First-principles data

| crystal | space group | method | transport spin polarisation P_t (negative for minority spin) [%] | square root of the Fermi-surface average of v_F² [10⁵ m/s] | smallest unscreened plasma frequency for any polarisation direction [eV] | resistivity–MFP product [10⁻¹⁶ Ω m²] | ρλ figure of merit along the optimum axis [10⁻¹⁶ Ω m²] | ρλ figure of merit along the least favorable axis [10⁻¹⁶ Ω m²] |
|---|---|---|---|---|---|---|---|---|
| Sn2GaGe2 | I41/amd | r2SCAN+rVV10 | 0.00 | 6.19 | 3.26 | 25.2 | 23.1 | 31.0 |